## trigonal Mg2BiI [P-3m1]
r2SCAN+rVV10 results
mean electron mass: 0.36 electron masses

## orthorhombic Rb2SnBi2 [Ibam]
r2SCAN+rVV10 results
net moment: 0.00 μB per atom

## Cs2ZnCl4 [Pnma]
at 0 K, the Pockels tensor results
largest clamped Pockels coefficient r: 0.00 pm/V
clamped n³r over the permittivity along the field in the best direction: 0.00 pm/V
largest clamped n³r: 0.00 pm/V

## orthorhombic ScTeI [Pmmn], orbitals: I Sc Te
r2SCAN+D4 results
exfoliation energy: 11.4 meV/Å²
share of I s at the top of a free layer's filled states: 0.0 %
share of I p at the top of a free layer's filled states: 20 %
share of Sc s at the top of a free layer's filled states: 0.0 %
share of Sc d at the top of a free layer's filled states: 11 %
share of Te s at the top of a free layer's filled states: 0.0 %

## tetragonal V7Pt [I4/mmm]
r²SCAN results
energy of formation: -0.27 eV per atom

## orthorhombic CsZnAlS3 [Amm2]
r²SCAN results
energy of formation: -1.31 eV per atom

## monoclinic SiB3N3H4 [Cm]
r²SCAN results
electronic permittivity by r2SCAN: 2.98

## rhombohedral MgNb2W2O12 [R3]
r²SCAN results
calculated band gap: 2.94 eV

## tetragonal RbTiF5 [P4/m]
r²SCAN results
net moment: 0.00 μB per atom

## MoCrB2 [I-4m2]
r²SCAN results
energy of formation: -0.46 eV per atom

## rhombohedral NaNbTe2 [R3m], gap: G0W0, wavelength: 1064, thickness: 500
r²SCAN results
calculated Kane energy of the transition across the least direct gap: 1.78 eV

## orthorhombic Cs2BiSb [P2_12_12_1]
r2SCAN+rVV10 results
net moment: 0.00 μB per atom

## rhombohedral YAgO2 [R-3m]
r²SCAN results
electronic permittivity by r2SCAN: 4.60

## Ag2BiI5 [I4/m]
r2SCAN+rVV10 results
net moment: 0.00 μB per atom

## tetragonal IrOsO4 [I4_1md]
r²SCAN results
remark: the magnetic order is undecided
largest atomic moment: 0.35 μB
magnetisation: 0.00 T
size of the spin polarisation at Fermi level: 0.0 %
lead of parallel spins over the best other order: -3 meV per magnetic atom

## rhombohedral CdZr(BO3)2 [R-3]
DD-r2SCANH with spin-orbit coupling results
calculated band gap: 7.27 eV

## Zr4HCl4 [R3m]
r2SCAN, for the best-conducting or the mean polarisation results
energy of the lowest plasmon for the best-conducting or the mean polarisation: 20.19 eV

## orthorhombic LaTeBr [Pmmn]
r2SCAN+D4 results
volume: 39.8 Å³ per atom

## α-NaAlO2 [R-3m]
r²SCAN results
remark: without LO-TO splitting
top optical phonon: 680 cm⁻¹

## rhombohedral AsTeI [R3m]
HSE06+D3 results
volume: 29.9 Å³ per atom

## WC-type ZrTe
r2SCAN+rVV10 results
net moment: 0.00 μB per atom

## hexagonal CaPt2Zn3 [P6/mmm]
r²SCAN results
density: 9.99 g/cm³
energy above competing phases: 24 meV/atom
cohesive energy: 3.68 eV/atom
states at Fermi level: 0.33 per eV per atom

## hexagonal Mg2ZnBN3 [P6_3/mmc]
r2SCAN+rVV10 results
net moment: 0.00 μB per atom

## monoclinic Ti2O3S [C2]
r²SCAN results
electronic permittivity: 7.13
lowest optical vibration: 29 cm⁻¹
highest vibration at Γ, with the longitudinal shift: 1030 cm⁻¹
largest principal Born charge of Ti: 8.56 e
largest principal refractive index: 2.94

## orthorhombic BaSiO3 [Cmc2_1]
r2SCAN+rVV10 results
energy of formation: -3.27 eV per atom
observed: BaSiO3 (P212121): formation enthalpy -389.18 kcal/mol (298 K)

## tetragonal LiMg2Pd2Sb2 [P-4m2]
r²SCAN results
volume: 18.7 Å³ per atom

## tetragonal LaRhN [P4/mmm]
r²SCAN results
volume: 18.0 Å³ per atom

## orthorhombic ScFeB2 [Pnma]
r²SCAN results
energy of formation: -0.59 eV per atom

## orthorhombic TiMoBC [Cmcm]
r2SCAN+rVV10 results
energy of formation: -0.79 eV per atom

## hexagonal SrGaSbO [P6_3mc]
r2SCAN with independent particles and r2SCAN's gap results
electronic permittivity by independent particles: 8.42
spread of the onset of absorption between polarisations: 1.28 eV

## orthorhombic Ca2HfTiN4 [Pmm2]
r2SCAN+rVV10 with independent particles and HSE06's gap, at 589 nm results
birefringence at 589 nm, if that lies below the direct gap: 0.131
refractive index at 589 nm, if that lies below the direct gap: 2.78

## monoclinic Cs2Li6SeS3 [Cm]
r2SCAN+rVV10 results
net moment: 0.00 μB per atom